{"formula": "amorphous 2:1:1 indium-gallium-zinc oxide", "case": "O atom (neighbours Ga at 1.87 Å (which has 5 O), In at 2.09 Å (4 O), In at 2.19 Å (5 O); 1.52 Å from the defect) at an O vacancy (charge +2; the missing O was bonded to 2 In, 1 Ga and 1 Zn; nearest metals In at 2.1 Å, Zn at 2.4 Å, Ga at 2.4 Å, In at 2.7 Å and In at 3.5 Å)", "xc": "r2SCAN meta-GGA", "remark": "not checked against measurements; a learned potential made the glass; the structure isn't a minimum in HSE06; without the cell's charged background, about 0.2 eV higher per unit of positive charge; with the core hole its sign may differ", "initial-state ΔBE(O 1s) vs. the O mean in the defect-free film [eV]": 0.65, "O 1s binding energy shift without final-state effects, relative to the same atom in the absence of the defect [eV]": 0.69}
{"formula": "amorphous In2O3", "case": "O atom (bonded to 3 In; 2.65 Å from the defect) at interstitial H (charge +1; as a hydroxyl; nearest metals In at 2.6 Å, In at 2.6 Å, In at 2.7 Å, In at 3.1 Å and In at 3.3 Å)", "xc": "r2SCAN meta-GGA", "remark": "not checked against measurements; a learned potential made the glass; without the cell's charged background, about 0.2 eV higher per unit of positive charge; with the core hole its sign may differ", "initial-state ΔBE(O 1s) vs. the O mean in the defect-free film [eV]": 0.00, "O 1s binding energy shift without final-state effects, relative to the same atom in the absence of the defect [eV]": 0.12}
{"formula": "low-density a-InGaZnO4 model with ρ = 5.53 g·cm⁻³", "case": "O atom (bonded to 2 In, 1 Ga and 1 Zn; 2.55 Å from the defect) at interstitial H (charge -1; as H on metal; nearest metals Ga at 1.6 Å, Zn at 2.0 Å, Ga at 2.6 Å, Zn at 3.1 Å and In at 3.2 Å)", "xc": "r2SCAN meta-GGA", "remark": "not checked against measurements; a learned potential made the glass; usually not the lowest form at this charge; without the cell's charged background, about 0.2 eV higher per unit of positive charge; with the core hole its sign may differ", "initial-state ΔBE(O 1s) vs. the O mean in the defect-free film [eV]": 0.29, "O 1s binding energy shift without final-state effects, relative to the same atom in the absence of the defect [eV]": -0.03}
{"formula": "amorphous In-Ga-Zn oxide (In:Ga:Zn = 1:2:1)", "case": "O atom (bonded to 2 In and 1 Ga; 2.62 Å from the defect) at an O vacancy holding one H (charge -1; as H on metal; the missing O was bonded to 1 In, 2 Ga and 1 Zn; nearest metals Ga at 1.8 Å, In at 2.0 Å, In at 2.2 Å, Zn at 2.5 Å and In at 3.2 Å)", "xc": "r2SCAN meta-GGA", "remark": "not checked against measurements; a learned potential made the glass; the structure isn't a minimum in HSE06; metals trap two of the electrons, and in HSE06 such forms are almost never as stable as charge +1; without the cell's charged background, about 0.2 eV higher per unit of positive charge; with the core hole its sign may differ", "initial-state ΔBE(O 1s) vs. the O mean in the defect-free film [eV]": -0.54, "O 1s binding energy shift without final-state effects, relative to the same atom in the absence of the defect [eV]": -0.21}
{"formula": "amorphous Ga2O3 (a-Ga2O3)", "case": "O atom (bonded to 4 Ga; 2.34 Å from the defect) at an O vacancy (charge 0; the missing O was bonded to 3 Ga; nearest metals Ga at 1.3 Å, Ga at 1.7 Å, Ga at 2.4 Å, Ga at 3.3 Å and Ga at 3.7 Å)", "xc": "r2SCAN meta-GGA", "remark": "not checked against measurements; a learned potential made the glass; with the core hole its sign may differ", "initial-state ΔBE(O 1s) vs. the O mean in the defect-free film [eV]": 0.19, "O 1s binding energy shift without final-state effects, relative to the same atom in the absence of the defect [eV]": 0.38}
{"formula": "amorphous In-Ga-Zn oxide (In:Ga:Zn = 3:1:1)", "case": "O atom (bonded to 4 In; to 3 In without the defect; 2.57 Å from the defect) at interstitial H (charge -1; as H on metal; nearest metals In at 1.8 Å, Ga at 1.8 Å, In at 3.1 Å, Ga at 3.1 Å and In at 3.4 Å)", "xc": "r2SCAN meta-GGA", "remark": "not checked against measurements; a learned potential made the glass; usually not the lowest form at this charge; without the cell's charged background, about 0.2 eV higher per unit of positive charge; with the core hole its sign may differ", "initial-state ΔBE(O 1s) vs. the O mean in the defect-free film [eV]": -0.97, "O 1s binding energy shift without final-state effects, relative to the same atom in the absence of the defect [eV]": -0.50}
{"formula": "amorphous Ga-Zn-O with Ga:Zn = 2:1", "case": "O atom (bonded to 2 Ga and 1 Zn; 3.11 Å from the defect) at an O vacancy holding one H (charge -1; as H on metal; the missing O was bonded to 3 Ga; nearest metals Ga at 1.9 Å, Ga at 1.9 Å, Ga at 2.3 Å, Zn at 3.2 Å and Ga at 3.3 Å)", "xc": "r2SCAN meta-GGA", "remark": "not checked against measurements; a learned potential made the glass; metals trap two of the electrons, and in HSE06 such forms are almost never as stable as charge +1; without the cell's charged background, about 0.2 eV higher per unit of positive charge; with the core hole its sign may differ", "initial-state ΔBE(O 1s) vs. the O mean in the defect-free film [eV]": 0.26, "O 1s binding energy shift without final-state effects, relative to the same atom in the absence of the defect [eV]": 0.09}
{"formula": "amorphous In-Zn oxide (In:Zn = 1:2)", "case": "O atom (bonded to 3 In and 1 Zn; 3.94 Å from the defect) at interstitial H (charge -1; as a hydroxyl; nearest metals In at 2.6 Å, Zn at 2.7 Å, In at 2.8 Å, Zn at 2.8 Å and Zn at 2.9 Å)", "xc": "r2SCAN meta-GGA", "remark": "not checked against measurements; a learned potential made the glass; metals trap two of the electrons, and in HSE06 such forms are almost never as stable as charge +1; includes a lasting rearrangement of the glass; without the cell's charged background, about 0.2 eV higher per unit of positive charge; with the core hole its sign may differ", "initial-state ΔBE(O 1s) vs. the O mean in the defect-free film [eV]": -0.07, "O 1s binding energy shift without final-state effects, relative to the same atom in the absence of the defect [eV]": 0.09}
{"formula": "amorphous 3:1:2 indium-gallium-zinc oxide", "case": "O atom (bonded to 3 In and 1 Zn; 3.78 Å from the defect) at an O vacancy (charge 0; the missing O was bonded to 3 In and 1 Zn; nearest metals Zn at 1.6 Å, In at 1.9 Å, In at 2.5 Å, In at 2.9 Å and In at 3.1 Å)", "xc": "r2SCAN meta-GGA", "remark": "not checked against measurements; a learned potential made the glass; it may ionize in a larger cell; with the core hole its sign may differ", "initial-state ΔBE(O 1s) vs. the O mean in the defect-free film [eV]": 0.09, "O 1s binding energy shift without final-state effects, relative to the same atom in the absence of the defect [eV]": -0.39}
{"formula": "amorphous 10:1:1 indium-gallium-zinc oxide", "case": "O atom (bonded to 3 In and 1 Zn; 3.51 Å from the defect) at an O vacancy holding one H (charge -1; as H on metal; the missing O was bonded to 4 In; nearest metals In at 1.7 Å, In at 1.9 Å, In at 2.2 Å, In at 3.1 Å and In at 3.7 Å)", "xc": "r2SCAN meta-GGA", "remark": "not checked against measurements; a learned potential made the glass; it may ionize in a larger cell; metals trap two of the electrons, and in HSE06 such forms are almost never as stable as charge +1; without the cell's charged background, about 0.2 eV higher per unit of positive charge; with the core hole its sign may differ", "initial-state ΔBE(O 1s) vs. the O mean in the defect-free film [eV]": 0.26, "O 1s binding energy shift without final-state effects, relative to the same atom in the absence of the defect [eV]": 0.09}
{"formula": "amorphous In-Zn oxide (In:Zn = 1:3)", "case": "O atom (bonded to 1 In and 3 Zn; 3.89 Å from the defect) at an O vacancy (charge 0; the missing O was bonded to 1 In and 3 Zn; nearest metals Zn at 1.4 Å, Zn at 1.8 Å, In at 2.0 Å, Zn at 2.5 Å and Zn at 3.1 Å)", "xc": "r2SCAN meta-GGA", "remark": "not checked against measurements; a learned potential made the glass; the structure isn't a minimum in HSE06; with the core hole its sign may differ", "initial-state ΔBE(O 1s) vs. the O mean in the defect-free film [eV]": 0.03, "O 1s binding energy shift without final-state effects, relative to the same atom in the absence of the defect [eV]": -0.11}
{"formula": "amorphous In-Ga-Zn oxide (In:Ga:Zn = 5:1:3)", "case": "O atom (bonded to 2 In and 2 Zn; 3.42 Å from the defect) at an O vacancy (charge 0; the missing O was bonded to 4 In; nearest metals In at 1.7 Å, In at 1.9 Å, In at 2.1 Å, In at 2.6 Å and Zn at 3.2 Å)", "xc": "r2SCAN meta-GGA", "remark": "not checked against measurements; a learned potential made the glass; it may ionize in a larger cell; with the core hole its sign may differ", "initial-state ΔBE(O 1s) vs. the O mean in the defect-free film [eV]": -0.18, "O 1s binding energy shift without final-state effects, relative to the same atom in the absence of the defect [eV]": -0.17}